Calculations on PdPt2P (Cmcm) with r²SCAN yield an electric field gradient Vzz at P of 2.24 ×10²¹ V/m² and a quadrupole asymmetry parameter for phosphorus of 0.37. With r²SCAN, we obtain for F3LiRb (No. 14) an average net Bader charge per Rb atom of 0.91 e, an average net Bader charge per Li atom of 0.91 e and an average net Bader charge per F atom of -0.61 e. With r²SCAN, we obtain for La2InSn (Imma) a total magnetic moment per atom of 0.00 μ_B/atom. Calculations on Ni3Pd2Pt6 (No. 2) with r²SCAN yield a maximum ρλ over the transport axes of 14.0 ×10⁻¹⁶ Ω m² and a current spin polarization of 30 %.